Simulation summary

| formula | space group | case | theory | result |
|---|---|---|---|---|
| CuSbH4 | Cmmm | - | GGA-PBE | electronic DOS g(E_F) 0.200 states/eV per atom |
| NiAs-type NiTe | P63/mmc | - | r²SCAN | electronic DOS g(E_F) 0.568 states/eV per atom; average electron speed at the Fermi level 5.044 10⁵ m/s |
| rocksalt TiN | - | -1% strain applied along the [001] axis | r2SCAN+D3(BJ)-ATM | electronic DOS g(E_F) 0.401 states/eV per atom; average electron speed at the Fermi level 7.452 10⁵ m/s; strain energy 1.879 meV/atom; uniaxial stress (tension positive) -6.454 GPa |
| Ti2CN | P4/mmm | biaxially strained by +2% in the (001) plane | GGA-PBE | electronic DOS g(E_F) 0.344 states/eV per atom; average electron speed at the Fermi level 5.699 10⁵ m/s; strain energy 14.71 meV/atom; mean in-plane stress (negative in compression) 11.04 GPa |